Computed values

compound	space group	system	method	remark	result
transition state of the gas-phase reaction Al(CH3CH(CH3)O)(CH3)2 + cyclo[OSiH2OSiH2OSiH2] → Al(OSiH2OSiH2OSiH2OCH(CH3)2)(CH3)2	-	singlet path, step 2 of 2; second reactant: a molecular model of a siloxane ring of three Si; surface modeled: silica	ωB97X-D3(BJ)	-	Al-O distance (bond that the reaction breaks) 1.84 Å; Al-O Mayer bond order (bond that the reaction breaks) 0.60; Si-O distance (bond that the reaction breaks) 1.89 Å; Si-O Mayer bond order (bond that the reaction breaks) 0.65; Al-O distance (bond that the reaction forms) 1.85 Å; Al-O Mayer bond order (bond that the reaction forms) 0.63
amorphous InGaZnO₄	-	O atom (neighbours Ga at 1.85 Å (which has 4 O), Zn at 1.89 Å (3 O), Zn at 1.98 Å (4 O); 3.93 Å from the defect) at an O vacancy (charge +2; the missing O was bonded to 2 Ga and 1 Zn; nearest metals Zn at 1.8 Å, Ga at 2.2 Å, Ga at 2.3 Å, Zn at 2.9 Å and Zn at 3.4 Å)	LAK ΔSCF on r2SCAN geometries	not checked against measurements; a learned potential made the glass; without the cell's charged background, about 0.2 eV higher per unit of positive charge	core-level O 1s binding-energy shift (relative to its element's mean in the defect-free film) 0.43 eV
AlI3 adsorbed on Al/Rh-terminated RhAl(110) precovered with 2.8 Me-amd per nm²	-	1.77 nm² cell, Me-amd: N,N'-dimethylacetamidinate	rev-vdW-DF2	this method missed its lab check on clean surfaces; it may split as it lands	adsorption energy (negative if bound) -2.55 eV
polycrystalline C11b WSi2 interconnect line with a 1 nm nonconducting liner	-	trench twice as deep as wide, 295 K, diffuse walls, grain length a third of the conductor's width	r2SCAN + a Boltzmann-Landauer line model	not checked against measurements; some of the line model's inputs missed their lab checks; the grain boundaries' resistance may depend on the cell; the grain boundaries' resistance may not be converged; another form of a grain boundary would change it	resistance per length (12 nm wide trench) 25900 Ω/μm
Si substituting for Ti at the (011) twin boundary in C54 TiSi2	-	0.88 solute atoms per nm², with a the shortest axis and c the longest	LAK + Landauer transport	the same calculation in r2SCAN missed its lab check on pure metals' clean boundaries; may not be converged	specific resistance added to the clean boundary's 0.182 fΩ m²; specific resistance 0.996 fΩ m²; mean electron reflection probability 38.0 %; Landauer conductance per area 0.3816 ×10¹⁵ S/m²
NTa	#187	randomly distributed N vacancies, N-site fraction 6%, overall site fraction 2.9/100	PBEsol	-	typical distance from N to the nearest N 2.87 Å; typical distance from N to the nearest Ta 2.21 Å; typical distance from Ta to the nearest Ta 2.87 Å
initially bare TiN(100), after replacing 1.4 N per nm² by O	-	reaction N(surface) + H2O(g) + 1/2 H2(g) → O(surface) + NH3(g), 0.71 nm² cell	RPBE//r2SCAN+rVV10	not checked against measurements	mean reaction energy (from zero up to this coverage) -0.53 eV
gas-phase dissociative ionization e⁻ + Cu(OMe)2 → Cu(OMe)⁺ + OCH3 + 2 e⁻	-	-	CCSD(T)//ωB97X-D3(BJ)	not checked against measurements	thermochemical threshold energy at 0 K 11.01 eV
Ir	#225	Ir-site Sb impurity at the 60° dislocation (b = 1/2⟨110⟩), Burgers vector b = 1/2⟨110⟩, ξ = ⟨110⟩, glide on (111), linear defect density of 1 per 8.1 Å	RPBE on PBEsol geometries	the same calculation in r2SCAN missed its lab check in other metals	binding energy to the dislocation (positive if they attract) 1.12 eV
bare RuAl(110)	-	W atom (in Cl3OW; bonded to O and 3 Cl, and to 2 Ru and Al of the surface) of reacted WOCl4 (split into Cl3OW (on Al and Ru) and Cl (on Al and Ru)), coverage 1.00 per nm²	r2SCAN ΔSCF on r2SCAN+rVV10 geometries	its lab check passed, but had no case like this; its calibration, in a metal, may not carry over; other products may be lower; less sure for a transition metal in a compound	core-level W 4f7/2 binding energy (from the Fermi level, calibrated to one measured line) 32.95 eV
rock-salt SnAs	Fm-3m	(001) top surface, current in that plane and perpendicular to [110], single crystal with fully diffuse surfaces	r2SCAN + a Boltzmann size-effect model	not checked against measurements; its bulk resistivity comes from a calculation that missed its lab check; the phonons aren't converged	thin-film resistivity at 295 K (5 nm thick) 14.1 μΩ cm; thin-film resistivity at 295 K (10 nm thick) 11.8 μΩ cm; thin-film resistivity at 295 K (20 nm thick) 10.6 μΩ cm
(010) face of orthorhombic NiSi (Pnma, b shortest), initially bare, with hydrogen adsorbed at an areal density of 7.1 atoms nm⁻²	-	reaction H(g) → H(surface), in-plane supercell area: 1.13 nm2	RPBE//r2SCAN+rVV10	not checked against measurements; a rebuilt layer, which a real surface needn't reach; the starting surface has a lower form	mean reaction energy (from zero up to this coverage) -2.55 eV
gas-phase reaction Sn(hfac)2 + H2O → Sn(OH)(hfac) + Hhfac	-	hfac: hexafluoroacetylacetonato	r2SCAN-D4//PBE0-D3(BJ)	not checked against measurements; the saddle lies below the separated products; the barrier from the reactants' complex may be much higher	activation enthalpy at 298 K (one step, from separated reactants) 33.2 kJ/mol
gaseous V(SH)2	-	name: bis(sulfanyl)vanadium	ωB97M-V without VV10//ωB97X-D3(BJ)	-	dipole moment 0.25 D
OSG (SiCOH) with a Si-CH₂-Si to Si-O-Si ratio of 1:3 (Si₃₂C₁₆O₄₈H₃₂ cell)	-	reaction Si-O + H2 → Si-H + H-O of one molecule with one Si-O bond, at one 1.62 Å bond picked for a low product, with the attacked Si bonded to 4 O, and the leaving O to 2 Si at an angle of 162° to the bond, before the molecule comes	r2SCAN+rVV10	the glass is a bond-switching model	Bader charge of the attacked Si 3.28 e; Bader charge of the leaving O -1.64 e
the transition state of the gas-phase ligand exchange Pt(CH3)3Cp + AlH3 → PtH(CH3)2Cp + AlH2(CH3)	-	singlet path, step 2 of 2	ωB97X-D3(BJ)	-	Pt-C distance (bond that the reaction breaks) 2.76 Å; Pt-C Mayer bond order (bond that the reaction breaks) 0.17; Al-H distance (bond that the reaction breaks) 1.85 Å; Al-H Mayer bond order (bond that the reaction breaks) 0.26; Pt-H distance (bond that the reaction forms) 1.61 Å; Pt-H Mayer bond order (bond that the reaction forms) 0.59